Calculated properties

initially bare Rh(100), after adsorbing 7.0 S per nm², reaction 1/2 S2(g) → S(surface), 1.15 nm² cell | r2SCAN+rVV10 (remark: this method missed its lab check; its electronic state is in doubt; r2SCAN+rVV10's magnetism here may be an artefact) | average reaction energy from zero to this coverage -3.79 eV | average reaction energy from 3.5 per nm² to this coverage -3.63 eV
H interstitial in amorphous In-W-Zn-O (In:W:Zn = 3:1:2), sample #1, 155 atoms | HSE06 (relaxed in HSE06) (remark: a learned potential made the glass; not checked against measurements; the RPA puts such levels lower in energy) | thermodynamic transition level (+1/-1) below EC (most favorable site per charge state, only hydride configurations at q = -1) -0.31 eV | (+1/-1) charge transition level below the conduction band minimum, between the most stable site of each charge state 0.00 eV